harmonic transition-state theory on optB88-vdW//rev-vdW-DF2 predicts that the reaction TiCpCl3* → TiCpCl2* + Cl* on Si-terminated C54-TiSi2(111) precovered with 18.4 Si per nm² (1.36 nm² cell) (remark: the same calculation in rev-vdW-DF2 missed its lab check on clean surfaces' barriers; the surface itself rearranges; the layer rearranges into a lower form than its reference; an adsorbed state may be short-lived; the layer is metastable; only an estimate, as no saddle converged; may be too fast, as any rise to the separated fragments isn't counted; a reactant or product has no intact minimum) has a base-10 logarithm of the per-site reverse rate constant in s⁻¹ at 300 °C and unit coverages of -2.4.
HSE06 gives the nitrogen interstitial (N_i) in c-In2O3 (charge +1, spin 1, about C1 symmetry, nucleus: O with 1 N at 1.25 Å and 2 In at 2.19 to 2.36 Å, part of the defect, 1.25 Å from the atom with the most spin) a principal component of A(¹⁷O) with the smallest absolute value of 29.1 MHz, an oxygen-17 hyperfine interaction tensor eigenvalue with the middle absolute value of -50.7 MHz, a ¹⁷O A-tensor eigenvalue of largest magnitude of -64.8 MHz and a core contribution to the ¹⁷O Fermi contact term of 47.0 MHz.
HSE06-D3(BJ)//r²SCAN+rVV10 with a ωB97M-V cluster correction gives the reaction Mo(C6H6)2 → Mo(C6H6)* + C6H6 on Si(100)-(2×1):H with one H per dimer atom (1.18 nm² cell) (remark: not checked against measurements; other bonds change too) a reaction energy for desorption of the gaseous product of 0.47 eV.
transition-state theory on HSE06-D3(BJ)//r²SCAN+rVV10 predicts that the reaction Hf(NEtMe)4 → HfC12H32N4(H)* (in which the surface's O-H bond parts, with what it took from the surface in brackets; Hf(NEtMe)4 = tetrakis(ethylmethylamido)hafnium) at a full inhibitor layer of acetic acid (bound by AcOH + OH* → C2H3O2* + H2O; 6.7 per nm²), less one molecule per cell, on amorphous HfO2 with 6.7×10¹⁴ OH/cm² (1.19 nm² cell, gas at 10 Pa) (remark: not checked against measurements; crowded by its periodic images; one patch of a glass that a learned potential made; with estimated vibrations) has an Arrhenius activation energy of the surface reaction starting from the adsorbed state at 250 °C of 0.96 eV, a log10 of the rate constant from the adsorbed state in s⁻¹ at 250 °C of 3.9 and a log10(forward TOF / s⁻¹) at 250 °C, without the back reaction of -8.0.
transition-state theory with Eckart tunneling on ωB97M-V//ωB97X-D3(BJ) predicts that the gas-phase ligand exchange RuF5 + SiH2Cl2 → RuClF4 + SiH2ClF (remark: not checked against measurements; overstated, as the saddle lies below the reactants) has a log10 P_rxn (per collision, T = 100 °C, high-pressure limit) of 0.0, a log10 P_rxn (per collision, T = 200 °C, high-pressure limit) of -0.2, a log10 P_rxn (per collision, T = 300 °C, high-pressure limit) of -0.8 and a log10 P_rxn (per collision, T = 400 °C, high-pressure limit) of -1.4.
optB88-vdW//rev-vdW-DF2 gives the reaction cyclo[C(CHCH2)CHCHCHCHCH]* + O* → cyclo[C(CHCH)CHCHCHCHCH]* + OH* on Mo(110) (remark: not checked against measurements) a Δ_rE for separately adsorbed species of 0.89 eV.
LDA gives Ba-doped polar orthorhombic ZrO2 (Pca2₁) with Ba on 3.12% of cation sites and charge-compensating vacancies on 1.56% of O sites ((111) film at +1% biaxial strain, one quasi-random Zr31BaO63 cell, single domain, axis 1 the long one and 3 along the polarization as counted from fluorite) (remark: not checked against measurements) an effective piezoelectric coefficient d33,f of a clamped film along the film normal of -1.71 pm/V.
rev-vdW-DF2 predicts that CH3COOH(ads) on clean Pt(111) (coverage 0.94 per nm², intact) (remark: the same calculation in r2SCAN+rVV10 missed its lab check) has an adsorption energy, defined as E(adsorbate/surface) − E(surface) − E(free adsorbate) of -0.68 eV.
r2SCAN predicts that substitutional bromine (BrC) in cubic diamond (C) has a net atomic charge of Br from Bader analysis, defect charge state +3 of 0.54 e, a net atomic charge of Br from Bader analysis, defect charge state +2 of 0.59 e, a net atomic charge of Br from Bader analysis, defect charge state +1 of 0.65 e, a net atomic charge of Br from Bader analysis, defect charge state 0 of 0.53 e and a net atomic charge of Br from Bader analysis, defect charge state -1 of 0.37 e.
r²SCAN+rVV10 gives HfBr4 adsorbed on Si-CH3-terminated a-SiO2 (4.1 Si-CH3 nm⁻²) (coverage 0.69 per nm², intact) (remark: one small patch, and a learned potential made the glass) a shortest adsorbate–surface Hf–O distance of 2.35 Å and a largest Δd(Br-Hf) on adsorption of 0.110 Å.
TASK on r²SCAN geometries gives heavily gallium-doped 4H-SiC (P6_3mc) with 1.56% carbon-site substitution (7.6×10²⁰ cm⁻³) (periodic array of neutral dopants, site beside 4 Si (hexagonal), at the undoped r2SCAN lattice, site symmetry 3m, no spin-orbit coupling) (remark: not checked against measurements; another form is close in energy, and other methods may prefer it) a computed mean energy of the second-lowest minority-spin impurity band in the gap (above the valence band edge) of 1.33 eV, a computed bottom of the second-lowest minority-spin impurity band in the gap (above the valence band edge) of 1.06 eV, a computed top of the second-lowest minority-spin impurity band in the gap (above the valence band edge) of 1.55 eV, a filling of the second-lowest minority-spin impurity band in the gap of 50 %, a share on Ga of the second-lowest minority-spin impurity band in the gap of 31 % and a projected weight on the gallium dopant's neighbours of the second-lowest minority-spin impurity band in the band gap of 25 %.
LAK on r²SCAN geometries gives the 96 O atoms in InGaZnO4 in a low-density amorphous state at 5.24 g/cm³ (defect-free, quenched sample 6) (remark: such values missed their lab check; a learned potential made the glass) a mean absolute C_Q(¹⁷O) (all sites) of 3.66 MHz, a site-averaged magnitude of the ¹⁷O NMR quadrupolar coupling C_Q (61 sites with 3 metal atoms in the first coordination shell) of 4.34 MHz and a site-averaged magnitude of the ¹⁷O NMR quadrupolar coupling C_Q (35 sites with 4 metal atoms in the first coordination shell) of 2.48 MHz.
r²SCAN+rVV10 gives Ba+Nb co-substituted ZrO2 with the tetragonal P42/nmc structure (cation-site fractions: 3.12% Ba, 6.25% Nb) (stress-free, one quasi-random Zr29Nb2BaO64 cell) (remark: the tetragonal cell is distorted, and is tetragonal only on average) an average QTAIM atomic charge of Nb of 2.84 e, an average QTAIM atomic charge of Zr of 2.70 e, an average QTAIM atomic charge of Ba of 1.54 e and an average QTAIM atomic charge of O of -1.33 e.
r²SCAN + SOC + Boltzmann transport with a constant relaxation time predicts that L21 YAu2In (r2SCAN structure) (remark: the same calculation in r2SCAN missed its lab check on Hall coefficients for a constant mean free path; the mean Hall coefficient's sign depends on the scattering that is assumed) has a low-field Hall coefficient R_0 at T = 295 K of -1.12 ×10⁻¹⁰ m³/C.
HISS gives a silicon dangling bond backed by two Si and one O near the interface of SiO2 on Si0.75Ge0.25(001) biaxially strained to Si (0.7 Å into the Si0.75Ge0.25 from interface 2, total charge 0, reaction: Si-H + HF → Si-F + H2) (remark: one path at one site in one model; an end point may not be fully relaxed; not checked against measurements) a barrier for the forward reaction of 1.45 eV.
optB86b-vdW predicts that a 0°-aligned HfS2 van der Waals bilayer with no lateral offset (AbC AbC) (sites lettered from the bottom, anions in capitals) (remark: not checked against measurements) has a computed electronic band gap of 1.11 eV.
LDA on r²SCAN+rVV10 geometries gives a free-standing (11-20) film of 6 cation layers cut from α (corundum, R-3c) Al2O3 (indexed on a 4.8 × 4.8 × 13.0 Å cell, at +2% biaxial strain, bare) (remark: not checked against measurements) a surface energy per unit area (mean of both faces, relative to the equally strained crystal) of 2.37 J/m^2, an energy relative to the bulk α (corundum, R-3c) phase without strain of 490.5 meV per cation, an energy of the equally strained crystal that it was cut from relative to the bulk α (corundum, R-3c) phase without strain of 34.6 meV per cation and an absolute vacuum-level difference between the two surfaces of 0.00 eV.
HSE06 predicts that C_i near the SiO2/4H-SiC interface, polar (0001) and (000-1) faces (1.0 Å into the amorphous SiO2 from interface 1, the Si face, (0001), of 4H-SiC against SiO2, bonded to 1 H + 1 O + 1 Si at charge +2, bonded to 1 O + 3 Si at charge -2) (remark: one site in one model; the defect moves or rebonds away from this site; this method missed its lab check) has an isotropic C-13 hyperfine coupling of the atom with the most spin at charge state +1 of 68.8 MHz.
rev-vdW-DF2 predicts that the elementary step Zn(C2H5)* → Zn* + C2H5* on the (111) surface of copper has a Zn–C distance in the transition state, breaking bond of 2.39 Å, an absolute value of the transition-state imaginary frequency, frozen slab of 99 1/cm, a Q_ads^TS (Bader, net) of 0.02 e and a ZPE difference between transition state and initial state of -0.05 eV.
ωB97X-D3(BJ) gives gaseous GaCl2(StBu)⁺ (doublet, cation of: (tert-butanethiolato)dichlorogallium) a Ga–Cl interatomic distance (central atom to ligand) of 2.077 Å, a Ga–S interatomic distance of 2.316 Å, a ∠Cl–Ga–Cl of 134 degrees and a θ(Cl–Ga–S) of 113 degrees.
LAK + Boltzmann transport with a constant relaxation time gives rocksalt ZrP (r2SCAN structure) (remark: the same calculation in r2SCAN missed its lab check on Hall coefficients for a constant mean free path) a low-field Hall coefficient R_0 at T = 295 K of -2.06 ×10⁻¹⁰ m³/C.
harmonic transition-state theory on r²SCAN+rVV10//rev-vdW-DF2 gives the surface step Al(CH3)2* + TaBr5* → Al(CH3)2Br* + TaBr4* on the aluminum-terminated (110) face of Al3Ta (remark: the same calculation in rev-vdW-DF2 missed its lab check on barriers; a lower minimum lies just before the saddle) a log10 of the forward rate constant in site⁻¹ s⁻¹ at 200 °C and unit coverages of 11.7, a log10 of the forward rate constant in site⁻¹ s⁻¹ at 300 °C and unit coverages of 11.8 and a log10 of the forward rate constant in site⁻¹ s⁻¹ at 400 °C and unit coverages of 11.8.
B3LYP-D4/C-PCM gives HF-induced Si–H bond breaking in the SiGe model cluster SiH(GeH3)F–H in water (3 further explicit waters, etchant at 1 mol/L, associative path) (remark: this method missed its lab check) a Gibbs energy change at 25 °C on going from the structure at the foot of the ωB97M-V barrier to the one at its top of 75.4 kJ mol⁻¹.
r²SCAN+rVV10 gives a top Ga atom (originally bonded to 3 O) carrying 1 CF3COO (the surface has 1 H on its O atoms) on bare β-Ga2O3(010) (1.37 nm² cell) (remark: the surface is metastable, as it has a lower form) a q_Bader(Ga) of 1.96 e, a total Bader charge of the ligands of -0.70 e, an outward shift of the Ga atom of 0.28 Å, a minimum Ga-surface bond length of 1.76 Å and a CN of Ga to the surface (remaining bonds, excluding ligands) of 3.
r²SCAN+rVV10 gives zinc blende AlN co-doped with 16.7% Sr and 16.7% Zr on the cation sites (stress-free, one quasi-random Al32Sr8Zr8N48 cell) an average QTAIM atomic charge of Al of 2.47 e, an average QTAIM atomic charge of Zr of 2.24 e, an average QTAIM atomic charge of Sr of 1.42 e and an average QTAIM atomic charge of N of -2.26 e.
r2SCAN predicts that a free-standing [110] nanowire (d = 0.57 nm) of Al1 Ru1 (Pm-3m, #221) (8 atoms per repeat, as Al4Ru4, 300 K, current along the wire) (remark: not checked against measurements; magnetic here, unlike the bulk, perhaps spuriously; functionals differ widely on its moments; its moments gain little, and may vanish with more k-points) has a ballistic Landauer conductance of 2.81 G₀, a ballistic conductance per unit cross-sectional area of 0.865 ×10¹⁵ S/m², a ballistic conductance per area normalized to the bulk value of 0.635, a conductivity normalised by its bulk value at the same constant τ of 0.389 and a ratio of majority-spin to total ballistic conductance of 64 %.
transition-state theory on PBEsol gives a single Ru adatom at a square-microfaceted A step of Ru(0001) whose edge has In in every third site (remark: the same calculation in r2SCAN+rVV10 missed its lab check on barriers; the adatom is metastable, as it's lower once it enters or rearranges the surface; the added element's arrangement is assumed) a periphery-diffusion hopping rate per path along the foot of the step at 25 °C of 6.6e-16 s⁻¹, a periphery-diffusion hopping rate per path along the foot of the step at 100 °C of 2.9e-10 s⁻¹, a periphery-diffusion hopping rate per path along the foot of the step at 250 °C of 0.00078 s⁻¹ and a periphery-diffusion hopping rate per path along the foot of the step at 400 °C of 2.9 s⁻¹.
LAK on r²SCAN geometries predicts that an O atom (bonded to 2 Ga and 2 Zn; 2.54 Å from the defect) at interstitial H (charge -1; as H on metal; nearest metals Zn at 1.7 Å, Zn at 1.9 Å, Ga at 2.4 Å, Ga at 3.2 Å and Zn at 3.3 Å) in amorphous Ga-Zn oxide (Ga:Zn = 1:1) (remark: such values missed their lab check; a learned potential made the glass; usually not the lowest form at this charge) has a NQCC C_Q for ¹⁷O of 2.54 MHz.
scalar-relativistic ωB97M-V gives an isolated Be⁰–Y⁰ atom pair (lowest electronic state found, classical scattering by the repulsive part of the potential, by centre-of-mass energy) (remark: not checked against measurements) a diffusion cross section at 100 eV of 2.35 Å², a diffusion cross section at 300 eV of 1.22 Å², a diffusion cross section at 1000 eV of 0.522 Å² and a diffusion cross section at 3000 eV of 0.204 Å².
r²SCAN+rVV10 gives an extra S atom on the Se side of free-standing Janus monolayer WSSe in the 2H phase (remark: the same atoms are lower as another defect; such values missed their lab check) a (0/-1) defect level above the top of the valence band of 2.13 eV, a (0/-1) defect level below the bottom of the conduction band of -0.28 eV and a charge-state transition energy E(0/-1) on the absolute vacuum scale of -3.53 eV.
LAK on r²SCAN geometries predicts that Si-doped InGaZnO4 (R3m, 6.25% of Ga sites, 7.7×10²⁰ cm⁻³) (crystal with Ga and Zn in separate layers, periodic array of neutral dopants, at the undoped r2SCAN lattice, no spin-orbit coupling) (remark: the same calculation in HSE06 missed its lab check) has a computed band-gap change ΔE_g for jellium electron doping of the pure host to the same carrier concentration of 0.010 eV, an absorption-edge blueshift for the pristine host with as many added electrons and a uniform compensating background of 0.990 eV, an optical effective mass m*_opt of the dopant-free host with as many extra electrons and a uniform neutralizing background of 0.393 m_0 and a Drude plasma frequency of the pristine host with the same electron concentration and a uniform compensating background of 1.64 eV.
DD-PBE0 on r²SCAN+rVV10 geometries predicts that rutile-type TiO2 ((110) film at +3% biaxial strain, space group Ima2) (remark: not checked against measurements) has a computed electronic band gap of 3.20 eV.